Relaxed structures from a DFT study of interstitial P in BiSbTe3 (P2/m)

They can include metastable forms and reference structures, such as a clean host or a free molecule. Learned potentials proposed many of the starting structures, and made any amorphous part.

A periodic cell (Bi10PSb10Te30, charge -3), relaxed in r2SCAN+rVV10:
51
Lattice="-7.5259 8.6777 0.0044 5.0161 4.3389 10.3884 2.5098 8.6777 -10.3928" pbc="T T T"
Sb 1.121 10.765 -8.506
Bi -2.504 13.19 -8.395
Te 0.075 12.954 -6.777
Te -0.05 8.652 -6.74
Te 3.223 10.823 -6.634
Te -3.826 15.263 -6.58
Te -1.175 6.439 -3.775
Te -1.173 10.884 -3.789
Te -5.126 13.058 -3.753
Te -1.288 15.229 -3.784
Te 2.381 8.696 -3.635
Te 2.42 13.026 -3.616
Te -1.238 19.567 -3.57
Bi -2.527 8.664 -2.088
Sb -6.24 10.827 -2.091
Bi -2.565 13.006 -2.086
Sb 1.19 15.128 -1.966
Sb 1.202 6.515 -1.943
Sb 1.208 10.858 -1.936
Bi 5.071 13.043 -1.858
Bi -2.555 17.293 -1.935
Te -3.791 10.81 -0.18
Te 0.113 4.124 -0.103
Te 0.076 17.55 -0.107
Te 3.75 6.473 0.04
Te -3.662 6.561 -0.024
Te -0.006 8.622 -0.018
Te -7.432 8.714 -0.012
Te -0.09 13.048 -0.043
Te 3.568 15.227 -0.017
Te 3.723 10.828 0.055
Sb -1.046 6.242 1.868
Sb -1.134 15.445 1.887
Sb 6.333 10.963 1.992
Bi 2.34 12.983 2.013
Bi 2.433 8.635 2.061
Bi 2.728 4.129 2.294
Bi -4.852 8.909 2.284
Sb -1.501 10.778 2.283
Te -2.168 8.138 3.626
Te 5.135 8.741 3.628
P -3.597 10.831 3.698
Te -2.169 13.531 3.652
Te 1.26 15.311 3.683
Te 1.264 6.389 3.795
Te 1.162 10.809 3.819
Te 3.732 6.449 6.643
Te 0.001 13.023 6.581
Te -0.07 8.672 6.719
Bi 2.542 8.664 8.405
Sb -1.194 10.838 8.378

A periodic cell (Bi10PSb10Te30, charge -1), relaxed in r2SCAN+rVV10 with forces of up to 0.13 eV/Å left:
51
Lattice="-7.5259 8.6777 0.0044 5.0161 4.3389 10.3884 2.5098 8.6777 -10.3928" pbc="T T T"
Bi -2.559 13.012 -8.465
Sb 1.219 10.89 -8.299
Te 0.046 13.051 -6.675
Te -3.715 15.158 -6.744
Te 0.013 8.671 -6.598
Te 2.274 7.663 -4.086
Te -1.332 6.444 -3.672
Te -1.163 10.891 -3.724
Te -1.252 15.279 -3.722
P 2.847 10.026 -3.626
Te -5.164 12.939 -3.574
Te 2.364 13.175 -3.598
Bi -2.684 17.633 -2.116
Bi -2.463 8.709 -2.009
Bi -2.474 13.1 -2.004
Bi 5.021 13.078 -2.011
Sb -6.319 10.773 -1.927
Sb 1.241 11.017 -1.892
Sb 1.144 15.309 -1.934
Sb 1.111 6.333 -1.846
Te -3.716 6.524 0.012
Te 3.717 6.586 -0.027
Te 0.028 8.699 0.005
Te -3.771 10.885 -0.003
Te 3.715 15.136 0.025
Te -0.107 4.224 0.112
Te 3.732 10.932 0.107
Te 7.468 13.001 0.065
Te -0.085 13.159 0.133
Te -0.077 17.432 0.051
Bi 2.5 4.401 1.98
Sb -1.237 6.54 2.036
Bi -4.999 8.736 1.959
Sb -1.233 10.874 2.016
Sb -1.29 15.207 2.034
Bi 2.514 8.74 2.084
Sb 6.273 10.877 2.064
Bi 2.474 13.108 2.122
Te 1.25 2.194 3.711
Te -2.446 8.678 3.714
Te -2.451 13.011 3.705
Te 1.209 6.511 3.79
Te 5.07 8.727 3.774
Te 1.159 10.87 3.809
Te 1.15 15.289 3.792
Te 3.795 6.522 6.638
Te -0.152 8.728 6.743
Te -3.596 10.95 6.673
Te -0.084 13.05 6.747
Bi 2.437 8.636 8.395
Sb -1.267 10.89 8.497

A periodic cell (Bi10PSb10Te30, charge +1), relaxed in r2SCAN+rVV10 with forces of up to 0.16 eV/Å left:
51
Lattice="-7.5259 8.6777 0.0044 5.0161 4.3389 10.3884 2.5098 8.6777 -10.3928" pbc="T T T"
Te -4.991 17.36 -10.332
Sb 1.231 10.83 -8.306
Bi -2.553 12.977 -8.268
Te 0.085 8.65 -6.685
Te 3.733 10.872 -6.624
Te -3.834 15.202 -6.581
Te 0.03 12.876 -6.545
P 1.658 11.377 -4.316
Te 2.804 13.575 -3.907
Te -1.22 6.465 -3.717
Te -1.396 10.682 -3.654
Te -1.174 15.159 -3.722
Te 2.379 8.733 -3.631
Te -5.119 13.002 -3.649
Sb -6.254 10.807 -1.953
Bi -2.534 13.005 -1.993
Bi 5.142 13.022 -1.956
Bi -2.495 17.355 -1.998
Sb 1.169 6.366 -1.888
Bi -2.6 8.523 -1.929
Sb 1.007 10.702 -1.867
Sb 1.24 15.224 -1.91
Te 3.739 10.892 -0.078
Te 0.016 4.328 0
Te -3.733 10.816 0.038
Te -0.024 13.009 0.042
Te -3.762 15.168 0.006
Te -0.017 17.323 0.035
Te -3.817 6.424 0.117
Te -0.098 8.505 0.139
Te 3.757 15.184 0.054
Bi 2.539 4.336 1.997
Bi 2.546 8.749 1.99
Sb 6.28 10.842 2.026
Sb -1.243 10.851 2.05
Sb -1.267 15.161 2.035
Sb -1.236 6.553 2.106
Bi -4.994 8.664 2.07
Bi 2.454 13.019 2.051
Te 1.321 6.588 3.689
Te 5.095 8.667 3.72
Te -2.432 12.978 3.737
Te -2.421 8.664 3.77
Te 1.23 10.818 3.788
Te 1.148 15.128 3.817
Te 3.887 6.534 6.658
Te -3.713 10.848 6.672
Te -0.105 12.969 6.738
Te -0.101 8.712 6.762
Bi 2.51 8.635 8.385
Sb -1.293 10.829 8.484

A periodic cell (Bi10PSb10Te30, charge +1, atomic moments summing to 1.1 μB), relaxed in r2SCAN+rVV10:
51
Lattice="-7.5259 8.6777 0.0044 5.0161 4.3389 10.3884 2.5098 8.6777 -10.3928" pbc="T T T"
Sb 1.228 10.837 -8.451
Bi -2.473 13.001 -8.336
Te 0.082 8.655 -6.702
Te 3.725 10.718 -6.68
Te 0.108 13.022 -6.682
Te -3.806 15.233 -6.706
P -2.449 17.34 -5.185
Te -1.173 6.51 -3.79
Te -1.216 10.88 -3.788
Te -5.131 13.045 -3.71
Te 2.408 13.01 -3.724
Te -1.205 15.313 -3.723
Te -1.204 19.46 -3.697
Te 2.516 8.683 -3.611
Bi -2.461 8.676 -2.065
Bi -2.569 13.017 -2.066
Bi 4.983 13.025 -2.074
Sb 1.204 6.487 -1.98
Sb -6.304 10.826 -2.002
Sb 1.215 10.865 -2
Sb 1.303 15.197 -1.951
Bi -2.507 17.411 -1.756
Te -3.743 10.883 -0.064
Te 0.008 4.329 0.004
Te -3.704 6.469 -0.031
Te 3.748 6.47 0.05
Te 0.002 8.678 -0.009
Te 3.711 10.89 0.018
Te 0.002 13.029 -0.01
Te 7.465 13.046 -0.04
Te 3.765 15.181 -0.012
Te 0.066 17.333 0.016
Bi -5.029 8.614 1.758
Sb -1.22 6.476 1.981
Sb -1.197 10.883 1.96
Sb 6.227 10.851 1.993
Sb -1.22 15.202 1.982
Bi 2.554 4.327 2.07
Bi 2.461 8.678 2.052
Bi 2.461 13.045 2.079
Te -2.522 8.677 3.601
Te 5.103 8.676 3.675
Te -2.39 12.994 3.699
Te 1.217 6.477 3.778
Te 1.173 10.847 3.775
Te 1.216 15.219 3.786
Te 3.803 6.472 6.585
Te -0.071 8.704 6.691
Te -0.077 13.021 6.693
Bi 2.563 8.648 8.3
Sb -1.199 10.846 8.38

A periodic cell (Bi10PSb10Te30, atomic moments summing to 0.5 μB), relaxed in r2SCAN+rVV10 with forces of up to 0.14 eV/Å left:
51
Lattice="-7.5259 8.6777 0.0044 5.0161 4.3389 10.3884 2.5098 8.6777 -10.3928" pbc="T T T"
Te 2.526 8.674 -10.314
Sb 1.253 10.853 -8.306
Bi -2.528 13.003 -8.282
Te 0.051 8.616 -6.631
Te 3.75 10.857 -6.606
Te 0.025 12.903 -6.589
Te -3.836 15.199 -6.576
P 1.875 11.547 -4.295
Te 2.784 13.764 -3.822
Te -1.238 6.449 -3.733
Te -1.375 10.705 -3.691
Te -1.18 15.161 -3.704
Te 2.339 8.516 -3.611
Te -5.104 12.979 -3.649
Bi -2.574 8.554 -1.968
Sb 1.11 10.642 -2.003
Bi -2.496 12.978 -1.994
Bi 5.128 13.056 -1.961
Bi -2.518 17.336 -1.987
Sb 1.191 6.356 -1.94
Sb -6.266 10.816 -1.913
Sb 1.193 15.295 -1.819
Te 3.735 10.898 -0.085
Te -3.729 10.802 0.036
Te -0.001 12.964 0.023
Te -3.775 15.15 -0.004
Te -0.058 4.255 0.097
Te -3.828 6.437 0.08
Te -0.098 8.511 0.105
Te 3.741 15.182 0.078
Te -0.063 17.37 0.062
Bi 2.534 4.313 1.991
Bi 2.542 8.739 1.953
Sb -1.225 10.83 2.031
Sb -1.251 15.14 2.011
Sb -1.238 6.544 2.05
Bi -4.996 8.669 2.072
Sb 6.249 10.854 2.079
Bi 2.482 13.011 2.07
Te 1.304 6.584 3.638
Te 5.077 8.633 3.707
Te -2.439 12.957 3.715
Te -2.416 8.655 3.757
Te 1.217 10.796 3.781
Te 1.15 15.131 3.797
Te 3.9 6.536 6.676
Te -3.755 10.845 6.675
Te -0.124 8.727 6.8
Te -0.136 12.983 6.753
Bi 2.515 8.649 8.41
Sb -1.316 10.86 8.5

A periodic cell (Bi10PSb10Te30, charge +3), relaxed in r2SCAN+rVV10 with forces of up to 0.25 eV/Å left:
51
Lattice="-7.5259 8.6777 0.0044 5.0161 4.3389 10.3884 2.5098 8.6777 -10.3928" pbc="T T T"
Te 2.46 8.739 -10.32
Sb 1.193 10.824 -8.334
Bi -2.491 13.106 -8.287
Te 0.032 8.652 -6.655
Te 0.129 13.053 -6.677
Te 3.673 10.856 -6.584
Te -3.819 15.227 -6.596
Te -1.199 6.494 -3.768
Te -1.195 10.831 -3.785
Te -5.108 12.97 -3.753
Te -1.235 15.18 -3.782
Te 2.454 8.674 -3.712
Te 2.416 13.061 -3.698
Sb -6.308 10.785 -2.173
Sb 1.293 6.487 -2.068
Bi -2.509 12.973 -2.069
Bi -2.412 8.672 -2.016
Sb 1.266 10.826 -2.034
Bi 4.939 13.115 -1.96
Sb 1.166 15.132 -2.038
Bi -2.521 17.273 -1.961
Te 0.062 8.618 -0.077
Te -3.824 10.844 -0.05
Te 0.018 13.062 -0.071
Te 3.768 10.853 0
Te -3.741 15.168 -0.019
Te 3.73 15.188 0.019
Te 0.006 4.344 0.092
Te -3.71 6.548 0.06
Te -0.01 17.338 0.078
Sb -1.222 10.799 1.618
Sb -1.07 6.358 1.918
Bi 2.557 8.641 1.999
Bi -5.166 8.75 2.026
Sb 6.242 10.884 2.024
Bi 2.49 13.051 2.005
Sb -1.125 15.307 1.98
Bi 2.494 4.276 2.093
Te -2.41 8.801 3.608
Te 1.083 10.799 3.647
Te -2.353 12.838 3.626
Te 5.116 8.652 3.692
Te 1.25 6.492 3.766
Te 1.237 15.206 3.769
P -1.494 10.688 5.069
Te 3.755 6.533 6.605
Te -0.065 12.963 6.735
Te -0.1 8.827 6.79
Te -3.635 10.869 6.761
Bi 2.577 8.735 8.402
Sb -1.223 10.908 8.65

A periodic cell (Bi10PSb10Te30, charge +2, atomic moments summing to 0.5 μB), relaxed in r2SCAN+rVV10 with forces of up to 0.28 eV/Å left:
51
Lattice="-7.5259 8.6777 0.0044 5.0161 4.3389 10.3884 2.5098 8.6777 -10.3928" pbc="T T T"
Te 2.494 8.727 -10.338
Sb 1.223 10.835 -8.386
Bi -2.484 13.084 -8.294
Te 0.057 8.668 -6.677
Te 0.131 13.048 -6.698
Te 3.687 10.841 -6.601
Te -3.8 15.214 -6.594
Te -1.195 6.49 -3.799
Te -1.198 10.82 -3.794
Te -1.228 15.168 -3.786
Te 2.457 8.68 -3.713
Te -5.112 12.978 -3.715
Te 2.441 13.047 -3.701
Sb 1.271 6.486 -2.061
Bi -2.456 8.658 -2.062
Bi -2.499 12.965 -2.059
Sb 1.198 15.15 -2.069
Sb 1.268 10.832 -2.025
Sb -6.315 10.888 -1.993
Bi 4.987 13.134 -1.957
Bi -2.538 17.237 -1.957
Te 0.042 8.62 -0.072
Te 0.015 4.324 0.002
Te -3.729 6.515 0.036
Te -3.79 10.828 -0.04
Te 3.774 10.852 -0.007
Te 0.014 13.042 -0.05
Te -3.75 15.159 -0.034
Te 3.747 15.196 0.009
Te -0.013 17.309 0.079
Sb -1.191 10.79 1.673
Sb -1.153 6.43 1.964
Bi 2.53 8.661 1.99
Sb 6.267 10.893 2.023
Bi 2.491 13.026 2.011
Sb -1.113 15.331 1.972
Bi 2.426 4.276 2.065
Bi -5.053 8.716 2.052
Te -2.369 8.725 3.632
Te -2.395 12.828 3.619
Te 5.114 8.672 3.678
Te 1.122 10.815 3.659
Te 1.22 6.509 3.765
Te 1.232 15.194 3.78
P -1.589 10.835 5.138
Te 3.807 6.515 6.613
Te -0.115 8.794 6.765
Te -3.67 10.873 6.754
Te -0.138 12.954 6.758
Bi 2.563 8.698 8.35
Sb -1.225 10.938 8.638

A periodic cell (Bi10PSb10Te30, charge +3), relaxed in r2SCAN+rVV10 with forces of up to 0.26 eV/Å left:
51
Lattice="-7.5259 8.6777 0.0044 5.0161 4.3389 10.3884 2.5098 8.6777 -10.3928" pbc="T T T"
Te 2.448 8.745 -10.313
Sb 1.235 10.883 -8.302
Bi -2.509 13.069 -8.321
Te 0.068 8.689 -6.674
Te 3.726 10.865 -6.606
Te 0.095 13.073 -6.627
Te -3.824 15.213 -6.594
Te -1.156 6.51 -3.8
Te -1.199 10.811 -3.791
Te -1.235 15.173 -3.763
Te 2.478 8.705 -3.737
Te -5.14 12.988 -3.703
Te 2.402 13.026 -3.688
Bi -2.528 12.925 -2.109
Sb 1.324 6.536 -2.048
Bi -2.37 8.61 -2.014
Sb 1.278 10.79 -2.02
Bi 4.963 13.027 -2.003
Sb 1.1 15.022 -1.956
Bi -2.477 17.36 -2.011
Sb -6.467 10.997 -1.908
Te -0.001 4.328 -0.088
Te 0.05 8.623 -0.058
Te 0.021 13.036 -0.078
Te -3.797 10.818 -0.042
Te 3.756 10.838 0.008
Te -3.721 15.18 -0.001
Te 3.753 15.218 0.041
Te -3.705 6.524 0.061
Te -0.008 17.33 0.066
Sb -1.309 10.776 1.771
Bi 2.597 8.539 1.949
Bi 2.469 4.299 2.001
Bi -5.124 8.686 2.029
Sb 6.258 10.849 2.033
Bi 2.557 13.154 1.965
Sb -1.18 15.209 2.054
Sb -1.224 6.567 2.17
Te 1.174 10.828 3.627
Te -2.414 12.893 3.609
Te 5.113 8.62 3.698
Te -2.434 8.731 3.664
Te 1.265 6.482 3.792
Te 1.241 15.203 3.792
P -0.803 10.947 5.33
Te 3.766 6.522 6.633
Te -0.133 8.867 6.773
Te -3.626 10.896 6.751
Te -0.071 12.908 6.776
Bi 2.548 8.76 8.312
Sb -1.316 10.897 8.767

A periodic cell (Bi10PSb10Te30, charge +3), relaxed in r2SCAN+rVV10 with forces of up to 0.23 eV/Å left:
51
Lattice="-7.5259 8.6777 0.0044 5.0161 4.3389 10.3884 2.5098 8.6777 -10.3928" pbc="T T T"
Sb 1.317 10.843 -8.42
Bi -2.383 12.984 -8.425
Te 3.742 10.742 -6.764
Te -3.77 15.246 -6.752
Te 0.071 8.677 -6.74
Te 0.162 12.972 -6.735
P -2.251 16.841 -5.368
Te -1.178 6.526 -3.851
Te -1.242 10.889 -3.834
Te -5.163 13.049 -3.77
Te 2.388 13.045 -3.769
Te 2.498 8.714 -3.658
Te -1.18 15.241 -3.693
Bi 5.01 12.936 -2.265
Bi -2.482 8.659 -2.131
Sb -6.314 10.812 -2.136
Sb 1.144 10.87 -2.082
Bi -2.682 12.96 -2.067
Sb 1.242 6.571 -2.008
Sb 1.467 15.292 -1.943
Bi -2.492 17.408 -1.831
Te -3.7 6.452 -0.133
Te -0.017 8.683 -0.064
Te -3.756 10.886 -0.097
Te 3.766 15.167 -0.052
Te 0.02 4.345 -0.035
Te 3.751 6.517 -0.024
Te 3.715 10.921 0.002
Te -0.056 12.979 0.023
Te 0.088 17.375 -0.023
Bi -5.082 8.626 1.618
Sb 6.067 10.932 1.836
Sb -1.199 6.392 1.86
Sb -1.195 11.056 1.893
Bi 2.529 4.349 2.018
Bi 2.397 8.68 2.015
Sb -1.238 15.303 1.981
Bi 2.439 13.089 2.08
Te -2.631 8.526 3.562
Te 5.068 8.746 3.612
Te -2.387 13.072 3.644
Te 1.178 6.479 3.717
Te 1.153 10.865 3.747
Te 1.217 15.288 3.749
Te 3.816 6.468 6.487
Te -3.653 10.775 6.592
Te -0.091 13.029 6.622
Te -0.056 8.674 6.655
Bi 2.625 8.667 8.224
Sb -1.232 10.857 8.354
Te 4.916 4.349 10.244

A periodic cell (Bi10PSb10Te30, charge +1), relaxed in r2SCAN+rVV10:
51
Lattice="-7.5259 8.6777 0.0044 5.0161 4.3389 10.3884 2.5098 8.6777 -10.3928" pbc="T T T"
Te -5.016 17.294 -10.285
Bi -2.49 12.964 -8.457
Sb 1.336 10.847 -8.37
Te 0.089 8.644 -6.734
Te 0.066 13.023 -6.735
Te -4.197 14.516 -6.468
P -2.916 16.431 -5.643
Te -1.278 15.269 -3.956
Te -1.183 6.523 -3.802
Te -1.237 10.854 -3.826
Te 2.386 8.676 -3.666
Te 2.454 13.012 -3.709
Te -5.239 12.916 -3.591
Bi -2.496 8.657 -2.071
Bi -2.591 12.951 -2.088
Bi 5.107 12.974 -2.057
Sb 1.167 10.891 -2.046
Sb 1.409 15.192 -1.973
Bi -2.514 17.379 -2.012
Sb 1.193 6.54 -1.93
Sb -6.318 10.773 -1.919
Te 0.037 13.081 -0.097
Te 3.755 15.182 -0.097
Te -0.012 4.339 0.034
Te -3.759 6.542 -0.004
Te 3.756 6.517 -0.033
Te -0.028 8.688 -0.035
Te 3.723 10.833 -0.045
Te -3.716 10.897 -0.037
Te -0.007 17.33 -0.039
Sb -1.191 6.512 1.945
Sb 6.145 10.853 1.856
Bi 2.531 4.391 2.002
Bi 2.458 8.673 1.99
Sb -1.131 10.985 1.966
Bi 2.496 13.03 1.971
Sb -1.262 15.2 1.958
Bi -4.77 8.724 2.21
Te 5.005 8.587 3.643
Te 1.237 2.231 3.745
Te 1.204 6.506 3.746
Te -2.174 8.805 3.658
Te 1.242 10.887 3.744
Te -2.406 13.01 3.691
Te 1.205 15.145 3.697
Te 3.827 6.492 6.633
Te -3.697 10.834 6.611
Te -0.021 8.737 6.695
Te -0.112 13.05 6.715
Bi 2.574 8.711 8.326
Sb -1.244 10.83 8.4

A periodic cell (Bi10PSb10Te30, charge +1), relaxed in r2SCAN+rVV10:
51
Lattice="-7.5259 8.6777 0.0044 5.0161 4.3389 10.3884 2.5098 8.6777 -10.3928" pbc="T T T"
Te 2.509 8.705 -10.359
Sb 1.256 10.823 -8.396
Bi -2.498 13.045 -8.341
Te 0.06 8.662 -6.695
Te 0.115 13.018 -6.719
Te 3.699 10.819 -6.608
Te -3.793 15.197 -6.611
Te -1.191 6.527 -3.784
Te -1.223 10.833 -3.78
Te -1.216 15.175 -3.785
Te 2.443 8.688 -3.704
Te -5.135 13.003 -3.666
Te 2.442 13.009 -3.697
Bi -2.536 8.671 -2.067
Bi -2.513 12.989 -2.057
Sb 1.257 6.519 -2
Sb 1.254 10.823 -2.016
Bi 5.046 13.053 -1.999
Sb 1.196 15.104 -2.04
Bi -2.515 17.295 -1.984
Sb -6.288 10.937 -1.919
Te 0.012 13.073 -0.062
Te -0.001 4.335 0.001
Te -3.751 6.496 0.004
Te 3.753 6.5 -0.011
Te 0 8.638 -0.043
Te 3.761 10.843 -0.005
Te -3.776 10.858 -0.011
Te 3.773 15.19 0.003
Te -0.011 17.297 0.048
Sb -1.224 10.756 1.732
Sb -1.247 6.409 1.928
Bi 2.477 8.623 1.985
Sb 6.272 10.874 2.005
Bi 2.507 13.072 1.966
Sb -1.173 15.283 2.026
Bi 2.414 4.316 2.083
Bi -4.99 8.677 2.058
Te -2.321 8.712 3.629
Te 5.085 8.68 3.678
Te 1.116 10.847 3.691
Te -2.39 12.882 3.652
Te 1.152 6.521 3.765
Te 1.222 15.2 3.779
P -1.263 10.885 5.157
Te 3.863 6.486 6.623
Te -0.111 8.802 6.729
Te -3.641 10.846 6.69
Te -0.189 12.99 6.75
Bi 2.581 8.684 8.29
Sb -1.282 10.922 8.622

A periodic cell (Bi10PSb10Te30, atomic moments summing to 0.5 μB), relaxed in r2SCAN+rVV10 with forces of up to 0.27 eV/Å left:
51
Lattice="-7.5259 8.6777 0.0044 5.0161 4.3389 10.3884 2.5098 8.6777 -10.3928" pbc="T T T"
Sb 1.3 10.948 -8.445
Bi -2.512 13.059 -8.414
Te 0.112 8.751 -6.754
Te 0.096 13.051 -6.727
Te -3.793 15.212 -6.655
Te 3.713 10.897 -6.638
Te -1.22 10.857 -3.78
Te -1.203 15.192 -3.789
Te -1.272 6.626 -3.665
Te 2.437 8.63 -3.738
Te -5.121 13.077 -3.731
Te 2.417 13.08 -3.731
Sb -6.301 10.874 -2.063
Bi -2.499 13.036 -2.06
Bi 4.994 13.031 -2.057
Bi -2.498 17.361 -2.07
Sb 1.283 6.576 -1.989
Bi -2.522 8.751 -1.987
Sb 1.242 10.882 -2.048
Sb 1.23 15.209 -2.005
Te 3.794 10.851 -0.056
Te 0.036 12.91 -0.122
Te 0.004 0.074 -0.028
Te 0.011 4.37 -0.023
Te -3.765 6.542 0.012
Te 3.771 6.549 -0.013
Te 0.039 8.687 -0.049
Te -3.807 10.906 0.003
Te 3.758 15.209 -0.023
Te -0.016 17.366 -0.004
Sb -1.254 10.761 1.871
Sb 6.365 10.999 1.918
Bi 2.563 12.997 1.949
Sb -1.194 14.992 1.929
Bi 2.5 4.383 2
Sb -1.214 6.526 1.956
Bi -5.021 8.736 2.027
Bi 2.476 8.751 2.031
Te -2.382 12.884 3.594
Te -2.409 8.669 3.658
Te 1.145 10.892 3.694
Te 1.249 15.137 3.66
Te 1.229 6.567 3.753
Te 4.851 9.354 3.949
P -1.598 15.841 4.356
Te 3.769 6.554 6.604
Te -3.725 10.882 6.605
Te -0.1 8.728 6.699
Te -0.088 13.037 6.695
Bi 2.5 8.711 8.384
Sb -1.295 10.841 8.392

A periodic cell (Bi10PSb10Te30, atomic moments summing to 0.6 μB), relaxed in r2SCAN+rVV10 with forces of up to 0.13 eV/Å left:
51
Lattice="-7.5259 8.6777 0.0044 5.0161 4.3389 10.3884 2.5098 8.6777 -10.3928" pbc="T T T"
Te 2.465 8.673 -10.339
Bi -2.511 13.017 -8.414
Sb 1.239 10.901 -8.291
Te -3.713 15.169 -6.718
Te -0.007 8.699 -6.63
Te 0.068 13.055 -6.648
Te 2.132 7.741 -4.155
Te -1.36 6.44 -3.683
Te -1.146 10.876 -3.72
Te -1.292 15.289 -3.734
Te -5.187 12.947 -3.598
Te 2.361 13.16 -3.6
P 2.924 9.945 -3.55
Bi -2.476 8.707 -1.999
Bi -2.521 13.07 -2.022
Bi 5.03 13.073 -2.005
Bi -2.535 17.56 -2.015
Sb 1.056 6.331 -1.856
Sb -6.323 10.771 -1.936
Sb 1.257 11.014 -1.882
Sb 1.149 15.286 -1.929
Te -3.716 6.529 0.022
Te 3.7 6.581 -0.044
Te 0.025 8.7 0.011
Te -3.772 10.888 -0.004
Te 3.702 15.143 0.02
Te -0.087 4.237 0.085
Te 3.757 10.936 0.108
Te -0.103 13.162 0.111
Te -0.036 17.434 0.07
Bi 2.504 4.403 2.004
Sb -1.234 6.562 2.037
Bi -4.999 8.722 1.971
Sb -1.25 10.881 2.009
Sb -1.293 15.227 2.035
Bi 2.5 8.747 2.09
Sb 6.269 10.885 2.054
Bi 2.418 13.095 2.081
Te 1.247 2.197 3.731
Te -2.438 8.692 3.709
Te -2.445 13.014 3.713
Te 1.219 6.522 3.789
Te 5.078 8.756 3.766
Te 1.153 10.875 3.804
Te 1.151 15.282 3.789
Te 3.796 6.522 6.627
Te -0.147 8.716 6.729
Te -3.601 10.938 6.675
Te -0.076 13.046 6.729
Bi 2.428 8.615 8.391
Sb -1.238 10.896 8.464

A periodic cell (Bi10PSb10Te30, charge -1), relaxed in r2SCAN+rVV10:
51
Lattice="-7.5259 8.6777 0.0044 5.0161 4.3389 10.3884 2.5098 8.6777 -10.3928" pbc="T T T"
Sb 1.244 10.769 -8.517
Bi -2.535 13.119 -8.375
Te 0.09 12.93 -6.825
Te 0.053 8.694 -6.734
Te 3.567 10.918 -6.662
Te -3.864 15.236 -6.625
Te -1.216 6.541 -3.796
Te -1.231 10.912 -3.788
Te 2.389 8.74 -3.685
Te 2.411 13.044 -3.689
Te -5.144 13.065 -3.725
Te -1.395 15.154 -3.649
Bi -2.53 8.707 -2.075
Sb -6.309 10.852 -2.081
Sb 1.193 6.548 -2.008
Sb 1.211 10.889 -2.009
Bi -2.601 12.98 -1.993
Bi 5.061 13.053 -1.956
Sb 1.2 15.159 -2.011
Bi -2.555 17.402 -1.959
Te 0.038 4.225 -0.108
Te 0.022 13.183 -0.108
Te 0.009 17.444 -0.063
Te 3.712 6.523 0.008
Te -3.776 6.56 -0.041
Te -7.488 8.685 -0.003
Te -0.056 8.706 -0.014
Te -3.811 10.802 -0.044
Te 3.712 10.894 0.01
Te 3.701 15.24 -0.044
Sb -1.183 6.339 1.755
Bi 2.508 4.352 1.988
Bi 2.464 8.727 1.989
Sb 6.32 10.92 1.97
Sb -1.244 11.035 1.989
Bi 2.454 13.093 1.993
Sb -1.233 15.355 1.953
Bi -4.815 8.893 2.232
Te 1.214 6.465 3.63
Te -2.384 13.188 3.626
Te 5.068 8.719 3.66
P -2.827 9.992 3.727
Te 1.172 10.885 3.73
Te 1.19 15.264 3.735
Te -2.238 7.624 4.095
Te 3.751 6.494 6.603
Te -0.097 13.036 6.624
Te -0.09 8.801 6.654
Te -3.78 10.867 6.666
Bi 2.457 8.735 8.332
Sb -1.27 10.877 8.349

A periodic cell (Bi10PSb10Te30, charge +3), relaxed in r2SCAN+rVV10 with forces of up to 0.17 eV/Å left:
51
Lattice="-7.5259 8.6777 0.0044 5.0161 4.3389 10.3884 2.5098 8.6777 -10.3928" pbc="T T T"
Te 2.45 8.708 -10.337
Sb 1.187 10.798 -8.336
Bi -2.533 13.069 -8.29
Te 0.029 8.624 -6.674
Te 0.114 13.019 -6.697
Te 3.674 10.844 -6.607
Te -3.839 15.192 -6.604
Te -1.19 6.473 -3.787
Te -1.204 10.793 -3.796
Te -5.115 12.939 -3.761
Te -1.258 15.129 -3.799
Te 2.451 8.647 -3.73
Te 2.4 13.029 -3.703
Sb -6.293 10.737 -2.178
Sb 1.297 6.46 -2.078
Sb 1.243 10.775 -2.052
Bi -2.531 12.929 -2.071
Bi -2.44 8.638 -2.032
Bi 4.908 13.119 -1.955
Sb 1.108 15.057 -2.027
Bi -2.516 17.238 -1.983
Te 0.045 8.597 -0.079
Te -3.826 10.801 -0.053
Te 0.004 13.019 -0.078
Te -3.734 6.511 0.047
Te 3.77 10.813 -0.019
Te -3.748 15.13 -0.039
Te 3.718 15.159 -0.007
Te 0.008 4.306 0.056
Te -0.013 17.31 0.052
Sb -1.227 10.765 1.682
Sb -1.063 6.314 1.899
Bi 2.536 8.633 1.986
Bi -5.196 8.718 2.017
Sb 6.22 10.822 1.998
Bi 2.49 13.016 1.993
Sb -1.182 15.205 2.005
Bi 2.543 4.273 2.082
Te -2.419 8.733 3.599
Te 1.109 10.763 3.644
Te -2.365 12.862 3.632
Te 1.244 6.463 3.749
Te 5.096 8.607 3.68
Te 1.22 15.158 3.76
P -1.492 10.487 5.2
Te 3.753 6.509 6.606
Te -3.641 10.819 6.742
Te -0.067 12.932 6.724
Te -0.134 8.799 6.782
Bi 2.63 8.725 8.404
Sb -1.247 10.867 8.699
